DFT results

With r2SCAN meta-GGA, we obtain for Nb incorporated on the Ta sublattice (Nb_Ta) (next to 13 Ta and 1 Te) in a sheet of Ta₅Te₂ (site fraction 1/20) a work function of 3.80 eV.
Calculations on a Mg₂Si₃O₈(110) slab (C2/m) (14.2 Å thick layer) with PBEsol+D3(BJ) yield an electron affinity of 2.95 eV.
With r2SCAN meta-GGA, we obtain for S incorporated on the N sublattice (S_N) (next to 6 Hf) in Hf₂ZrTiN₄ (P3m1) (site fraction 1/16) a density of states within about 0.4 eV of the Fermi level of 0.298 states/eV per atom.
Calculations on the (100) surface of BaZn2Bi2 (I4/mmm) (5.0 Å film) with r2SCAN meta-GGA yield a mean distance to the nearest neighbour of 2.896 Å, a distance between the film's outermost nuclei of 2.935 Å and a shortest distance between two atoms of 2.573 Å.